Computed values

| Formula | System | Method | Remark | Orders of magnitude by which uptake on W(110) is faster than on Si3N4 at 150 °C | Orders of magnitude by which uptake on W(110) is faster than on Si3N4 at 250 °C | Orders of magnitude by which uptake on W(110) is faster than on Si3N4 at 350 °C |
|---|---|---|---|---|---|---|
| bare W(110) against amorphous Si3N4 having 4.3 NH2 and 4.3 NH sites per nm² | initial uptake of tetrakis(dimethylamido)hafnium after the inhibitor N,N-dimethylaniline (100 Pa; a layer with a one-molecule gap in each cell wherever it stays), precursor at 10 Pa | transition-state theory on rev-vdW-DF2//r2SCAN+rVV10 (no better than guessing on published processes) | this method missed its lab check on sticking probabilities; first steps on ideal surfaces, not a film's selectivity; one patch of a glass that a learned potential made; the slab has a lower form; this approach missed its lab check on selectivity; uptake on W(110) is rough | -1.9 | -1.6 | -1.3 |